When As$_3$BiKRb$_3$Sr$_4$ in I4mm, #107 is calculated with r2SCAN+SOC, the energy of mixing ΔE$_{mix}$ (reference states: KRb$_3$Sr$_4$Bi$_4$ and KRb$_3$Sr$_4$As$_4$, both in space group I4mm) is 9.810 meV/atom.